Simulation summary

crystal & case & theory & remark & result \\
\hline
oxygen vacancy in amorphous indium–zinc oxide (In:Zn atomic ratio 2:1) & site-averaged, N = 8, O-site neighbors: 3 In & HSE06 & a learned potential made the glass; not checked against measurements & lowest single-hop barrier (charge +2, the vacancy moves) 0.63 eV \\
interstitial H in amorphous In-Ga-Zn oxide (In:Ga:Zn = 1:3:2) & mean over 5 sites with 1 Ga around the site & HSE06 & a learned potential made the glass; not checked against measurements; in r2SCAN it would probably ionise first at some sites & lowest single-hop barrier (charge -1, H moves among the metals) 0.84 eV \\